* otherwise hydrogen-covered GaN(0001) surface, reaction NH3(g) + C2H5* → NH2* + C2H6(g) (exchange with a surface group; the molecule's H atom bonds to the surface group's C atom, and the rest of the molecule stays on the surface) at a surface Ga atom, three out of four top-layer atoms carry H, as does an Ga next to the site, 1.05 nm² simulation cell: transition-state theory on RPBE//r2SCAN+rVV10 (remark: not checked against measurements; the barrier may be largely the molecule's release from another site) log10 of the rate of crossing the barrier in s⁻¹ (from the gas at 1 Torr, per free site, 700 °C) 0.9, log10 of the rate of crossing the barrier in s⁻¹ (from the gas at 1 Torr, per free site, 900 °C) 1.2, log10 of the rate of crossing the barrier in s⁻¹ (from the gas at 1 Torr, per free site, 1100 °C) 1.5, log10 of the rate constant of crossing the barrier in s⁻¹ (from the adsorbed state, 700 °C) 6.0, log10 of the rate constant of crossing the barrier in s⁻¹ (from the adsorbed state, 900 °C) 7.2, log10 of the rate constant of crossing the barrier in s⁻¹ (from the adsorbed state, 1100 °C) 8.0